DFT results

formula & case & method & remark & result \\
\hline
β-Si3N4(10-10) covered with NH2 (4.5 nm⁻²) and NH (4.5 nm⁻²) & band of the N-H stretch of NH bonded to two Si (2 modes per cell) at the reacting site before the step N-H* + Hf(NMe2)4 → N-Hf(NMe2)3* + HNMe2, cell covering 1.3 square nanometres & r²SCAN+rVV10 & - & mean bond length ⟨r⟩ of the stretching bonds 1.013 angstrom; Cartesian harmonic force constant k coupling the two atoms along their bond 41.1 eV/Å² \\
SiO2(101) (α-cristobalite, 4.9 single silanols/nm²) & band of the O-C stretch of CH3 bonded to O (mixed with the Hf-O stretch of O bonded to C and Hf; the highest in wavenumber of 3 such; one mode per cell) at the reacting site before the step O-Hf(OMe)3* + H2S → O-Hf(OMe)2(SH)* + MeOH (earlier: Hf(OMe)4 monomer binds at O-H and loses OMe as MeOH), cell covering 1.6 square nanometres & r²SCAN+rVV10 & - & mean bond length ⟨r⟩ of the stretching bonds 1.398 angstrom; Cartesian harmonic force constant k coupling the two atoms along their bond 23.3 eV/Å²; assigned motion's contribution to the vibrational band 76 % \\
bare Mo(110) & band of the W-F stretch of F bonded to W (one mode per cell) at the reacting site after the step WF5* → WF4* + F* (earlier: WF6 dissociates at its bond to F), 1.1 nm² cell & r²SCAN+rVV10 & other bonds also changed, which the equation doesn't show; the product may have lower forms & mean bond length ⟨r⟩ of the stretching bonds 1.855 angstrom; Cartesian harmonic force constant k coupling the two atoms along their bond 25.8 eV/Å² \\
aminated monoclinic HfO2(001), with 3.8 bridging NH2 and 3.8 bridging OH per nm² & band of the Hf-Cl stretch of Cl bonded to Hf (the higher in wavenumber of 2 such; one mode per cell) at the reacting site after the step N-H* + HfCl4 → N-HfCl3* + HCl, 1.1 nm² cell & rev-vdW-DF2 & the product may have lower forms & mean bond length ⟨r⟩ of the stretching bonds 2.353 angstrom \\
amorphous InGaZnO4 slab bearing 6.9 OH per square nanometer of surface & band of the Ga-O stretch of OH bonded to Ga (one mode per cell) at the reacting site before the step O-SnMe3* + H2O → O-SnMe2(OH)* + CH4 (earlier: SnMe4 binds at O-H and loses Me as CH4), cell covering 1.2 square nanometres & PBEsol & one small patch, and a learned potential made the glass & mean bond length ⟨r⟩ of the stretching bonds 1.834 angstrom \\
clean Ru(0001) surface & band of the antisymmetric Ru-B stretch of B bonded to three Ru (the lower in wavenumber of 2 such; one mode per cell) at the reacting site after the step BH3 → BH2* + H*, cell covering 1.0 square nanometres & PBEsol & the product may have lower forms & mean bond length ⟨r⟩ of the stretching bonds 2.081 angstrom \\
amorphous Al2O3 slab bearing 7.2 OH per square nanometer of surface & band of the O-H stretch of hydrogen-bonded OH bonded to two Al (the higher in wavenumber of 2 such; one mode per cell) at the reacting site after the step O-H* + HfCl4 → O-HfCl3* + HCl, cell covering 1.1 square nanometres & rev-vdW-DF2 & one small patch, and a learned potential made the glass; other bonds also changed, which the equation doesn't show; the product may have lower forms & mean bond length ⟨r⟩ of the stretching bonds 0.994 angstrom \\
(2×1)-reconstructed Ge(100) surface with each dimer atom capped by a single H & band of the symmetric Hf-N stretch of N bonded to two C and Hf (mixed with the rock of CH3 bonded to N; symmetric N-C stretch of CH3 bonded to N; one mode per cell) at the reacting site after the step Ge-H* + Hf(NMe2)4 → Ge-Hf(NMe2)3* + HNMe2, cell covering 1.3 square nanometres & r²SCAN+rVV10 & the product may have lower forms & mean bond length ⟨r⟩ of the stretching bonds 2.004 angstrom; Cartesian harmonic force constant k coupling the two atoms along their bond 20.5 eV/Å²; assigned motion's contribution to the vibrational band 49 % \\
TiN(111):O (full layer at next-N sites) with H on 1 in 3 O & band of the antisymmetric Ti-O stretch of OH bonded to three Ti (mixed with the antisymmetric Ti-O stretch of O bonded to Mo and three Ti; 5 modes per cell) at the reacting site after the step O-H* + MoO2Cl2 → O-MoO2Cl* + HCl, cell covering 0.9 square nanometres & PBEsol & an idealized termination; the product may have lower forms & mean bond length ⟨r⟩ of the stretching bonds 2.110 angstrom \\
ZnO(0001) (wurtzite, hydroxylated, bridging OH 5.6/nm²) & band of the O-H stretch of OH bonded to Zn (one mode per cell) at the reacting site after the step O-H* + HfCl4 → O-HfCl3* + HCl, cell covering 1.1 square nanometres & r²SCAN+rVV10 & the slab has an unscreened polarization field; the product may have lower forms & mean bond length ⟨r⟩ of the stretching bonds 0.961 angstrom; Cartesian harmonic force constant k coupling the two atoms along their bond 50.1 eV/Å² \\
clean Rh(111) surface & band of the symmetric Rh-N stretch of N bonded to two C and two Rh (mixed with the motion of the slab's own bonds; one mode per cell) at the reacting site after the step SiMe3(NMe2) → SiMe3* + NMe2*, cell covering 1.0 square nanometres & r²SCAN+rVV10 & the product may have lower forms & mean bond length ⟨r⟩ of the stretching bonds 2.085 angstrom; Cartesian harmonic force constant k coupling the two atoms along their bond 5.9 eV/Å²; assigned motion's contribution to the vibrational band 30 % \\
clean Si(111)-2 × 2 bearing adatoms & band of the symmetric Si-Cl stretch of Cl bonded to Si (mixed with the Si-Si stretch of SiH bonded to two Cl and Si; one mode per cell) at the reacting site after the step SiH2Cl2(g) → SiHCl2* + H* (at an adatom and the nearest rest atom (bare Si and bare Si)), cell covering 1.5 square nanometres & rev-vdW-DF2 & the product may have lower forms & mean bond length ⟨r⟩ of the stretching bonds 2.074 angstrom \\
clean W(110) surface & band of the C-C stretch of CH bonded to two C and W (mixed with the bend of CH bonded to two C and W; the higher in wavenumber of 2 such; 2 modes per cell) at the reacting site after the step RuCp2 → Ru(C5H5)* + C5H5*, cell covering 1.1 square nanometres & r²SCAN+rVV10 & the product may have lower forms & mean bond length ⟨r⟩ of the stretching bonds 1.477 angstrom; Cartesian harmonic force constant k coupling the two atoms along their bond 19.1 eV/Å²; assigned motion's contribution to the vibrational band 42 % \\